Simulation summary

| Crystal | Symmetry | Case | Functional | Result |
|---|---|---|---|---|
| ZnAl2Te2Se2 | C2 | - | DFT-r2SCAN | mean static relative permittivity ε$_s$ 9.1; mean energy ⟨ħω⟩ of the polar phonon modes 33 meV; mean phonon energy 22 meV |
| B$_2$CsO$_6$Ta | Pmn2$_1$ | mobile electrons | r²SCAN+SOC | 900 K Seebeck coefficient when doped to 1e+18 carriers per cubic centimeter -664 μV K⁻¹; 900 K Seebeck coefficient when doped to 1e+19 carriers per cubic centimeter -466 μV K⁻¹; 900 K Seebeck coefficient when doped to 1e+20 carriers per cubic centimeter -275 μV K⁻¹; 900 K Seebeck coefficient when doped to 1e+21 carriers per cubic centimeter -108 μV K⁻¹ |